DFT results

crystal; symmetry; system; theory; remark; result
otherwise H-covered Si(001)-2×1 with rebonded SB steps; -; "reaction SiH2CH3* + H* → SiH2* + CH4(g) (elimination from an adsorbed fragment; the group's CH3 leaves with the other site's H) at two neighbouring rebonded atoms at a step's foot (Si-SiH2CH3 and Si-H), 4.73 nm² cell"; rev-vdW-DF2//r2SCAN+rVV10; not checked against measurements; reaction energy (to the separated products, at the best site found) 0.88 eV
LiRh3; Imm2; -; PBEsol; not checked against measurements; "electron-phonon coupling constant λ 0.394; transport electron-phonon coupling constant λ_tr (along a) 0.446; transport electron-phonon coupling constant λ_tr (along b) 0.410; transport electron-phonon coupling constant λ_tr (along c) 0.412; logarithmic average phonon energy ω_log 19.6 meV"